Within r2SCAN with HSE06 band edges, F_O in PdCaP2O7 (#74) (site multiplicity 8, Wyckoff letter h, frac. coords 0 0.06 0.7) is found to have a trap level Et − Ev (+/0) of 1.20 eV and a trap depth Ec − Et (+/0) of 1.17 eV.

Cl on O's site in antiperovskite Sr3SnO (Pm-3m) was studied in HSE06, where its trap level Et − Ev (+/0) equals 0.16 eV and its trap depth Ec − Et (+/0) equals 0.00 eV.

Within HSE06, Al_Be in Be2BaSi2O7 (#31) is found to have a trap level Et − Ev (+/-) of 6.23 eV, a trap depth Ec − Et (+/-) of 1.40 eV, a trap level Et − Ev (-/3-) of 7.42 eV and a trap depth Ec − Et (-/3-) of 0.21 eV.

F on O's site in RbH2PO2 (Pnma) was studied in HSE06, where its trap level Et − Ev (+/-) equals 3.99 eV and its trap depth Ec − Et (+/-) equals 2.79 eV.